Simulation summary

We ran PBEsol on 2 Al_Mg + 2 Li_Mg in 16-formula-unit rock-salt MgO (minimum-energy arrangement found, unstressed, SG P4/mmm, axes of the pseudocubic cell labeled a ≤ b ≤ c, single domain, T = 0 K, fixed strain) (remark: the same calculation in r2SCAN+rVV10 missed its lab check; r2SCAN+rVV10 misses the rise in permittivity seen in real (Be,Mg)O films) and found that its isotropic average of the static dielectric tensor is 13.5, its a-axis static dielectric constant is 17.1, its static dielectric constant along b is 11.7 and its static dielectric tensor component εcc is 11.7.

We ran r²SCAN on Al/V co-doped tetragonal ZrO2 (P42/nmc) with 3.12% Al and 3.12% V on the cation sites (cell and ions relaxed to zero stress, single Zr30AlVO64 SQS cell) (remark: the same calculation in r2SCAN+rVV10 missed its lab check) and found that its average low-frequency dielectric constant at constant strain is 52.1, its smallest principal component of the clamped static dielectric tensor is 19.5, its intermediate principal component of the static permittivity tensor (clamped) is 63.7 and its maximum principal value of the clamped static dielectric tensor (constant strain) is 73.0.

When the P42/nmc tetragonal polymorph of ZrO2 with 3.12% of the anion sites substituted by N and 3.12% by Cl (Zr32O60N2Cl2 supercell, zero stress) is calculated with r²SCAN (remark: the same calculation in r2SCAN+rVV10 missed its lab check; the tetragonal cell is distorted, and is tetragonal only on average; linear only in small fields; functionals disagree widely), the average low-frequency dielectric constant at constant strain is 63.1, the smallest principal component of the clamped static dielectric tensor is 20.8, the intermediate principal component of the static permittivity tensor (clamped) is 49.2 and the maximum principal value of the clamped static dielectric tensor (constant strain) is 119.5.

When KNbO3 with the perovskite structure (biaxially strained (110) film (-2%), Amm2, pc axes labelled so that a ≤ b, one domain, 0 K, fixed strain) is calculated with LDA (remark: the same calculation in r2SCAN+rVV10 missed its lab check; the cell is polar, so this may be a frozen ferroelectric's response), the isotropic average of the static dielectric tensor is 62.4, the static relative permittivity along the film normal is 38.5, the a-axis static dielectric constant is 43.5, the static dielectric constant along b is 43.5 and the static dielectric tensor component εcc is 100.

We ran r2SCAN+rVV10 on tetragonal (P42/nmc) Hf0.5Zr0.5O2 with Ba on 3.12% of the cation sites and Ta on 6.25% of the cation sites (stress-free, one quasi-random Zr15Hf14Ta2BaO64 cell) (remark: this method missed its lab check; the tetragonal cell is distorted, and is tetragonal only on average) and found that its average low-frequency dielectric constant at constant strain is 37.7, its smallest principal component of the clamped static dielectric tensor is 19.7, its intermediate principal component of the static permittivity tensor (clamped) is 43.3 and its maximum principal value of the clamped static dielectric tensor (constant strain) is 50.2.

We ran r2SCAN+rVV10 on (Ca, Nb) co-doped monoclinic HfO2 (P21/c) with 6.25% Ca and 12.5% Nb on the cation sites (cell and ions relaxed to zero stress, single Hf26Nb4Ca2O64 SQS cell) and found that its average low-frequency dielectric constant at constant strain is 18.7, its smallest principal component of the clamped static dielectric tensor is 15.1, its intermediate principal component of the static permittivity tensor (clamped) is 19.7 and its maximum principal value of the clamped static dielectric tensor (constant strain) is 21.4.

When Zn/Mo co-substituted Pca2₁ ZrO2 (Zn on 6.25% of cation sites, Mo on 6.25% of cation sites) (cell and ions relaxed to zero stress, single Zr28Zn2Mo2O64 SQS cell) is calculated with r2SCAN+rVV10, the average low-frequency dielectric constant at constant strain is 27.8, the static relative permittivity εr along the long axis a at constant strain is 22.5, the ε22^S (static) is 29.6 and the εc at fixed strain (static, polar axis) is 31.4.

We ran LDA on tetragonal (P42/nmc) HfO2 with Al on 3.12% of the cation sites, Y on 3.12% of the cation sites and compensating vacancies on 1.56% of the O sites (stress-free, one quasi-random Hf30AlYO63 cell) (remark: the same calculation in r2SCAN+rVV10 missed its lab check; the tetragonal cell is distorted, and is tetragonal only on average) and found that its average low-frequency dielectric constant at constant strain is 37.4, its smallest principal component of the clamped static dielectric tensor is 19.9, its intermediate principal component of the static permittivity tensor (clamped) is 43.3 and its maximum principal value of the clamped static dielectric tensor (constant strain) is 48.9.

When polar orthorhombic (Pca21) HfO2 with Ba on 6.25% of the cation sites and compensating vacancies on 3.12% of the O sites ((111) film at 0% biaxial strain, one quasi-random Hf30Ba2O62 cell) is calculated with r²SCAN (remark: not checked against measurements), the average low-frequency dielectric constant at constant strain is 22.5, the ε⊥ (static, normal to the film plane, fixed strain) is 23.3, the tr(ε∞)/3 is 4.65, the static relative permittivity εr along the long axis a at constant strain is 20.8, the ε22^S (static) is 22.6 and the εc at fixed strain (static, polar axis) is 24.0.

When perovskite SrZrO3 with 2 Hf for Zr in 8 formula units (one quasi-random cell, stress-free, space group P21/m, pseudocubic axes a ≤ b ≤ c, single domain at 0 K and fixed strain) is calculated with LDA (remark: the same calculation in r2SCAN+rVV10 missed its lab check), the isotropic average of the static dielectric tensor is 31.5, the a-axis static dielectric constant is 33.3, the static dielectric constant along b is 30.4 and the static dielectric tensor component εcc is 30.9.

We ran PBEsol on perovskite SrZrO3 with 1 Zn for Sr in 8 formula units (stress-free, space group Pm, pseudocubic axes a ≤ b ≤ c, single domain at 0 K and fixed strain) (remark: the same calculation in r2SCAN+rVV10 missed its lab check; the cell is polar, so this may be a frozen ferroelectric's response; its force constants are noisier than usual) and found that its isotropic average of the static dielectric tensor is 32.5, its a-axis static dielectric constant is 33.2, its static dielectric constant along b is 33.1 and its static dielectric tensor component εcc is 31.1.

We ran r2SCAN+rVV10 on Ge/Sn co-substituted Pca2₁ ZrO2 (Ge on 3.12% of cation sites, Sn on 3.12% of cation sites) (cell and ions relaxed to zero stress, single Zr30GeSnO64 SQS cell) and found that its average low-frequency dielectric constant at constant strain is 25.6, its static relative permittivity εr along the long axis a at constant strain is 20.7, its ε22^S (static) is 27.3 and its εc at fixed strain (static, polar axis) is 28.7.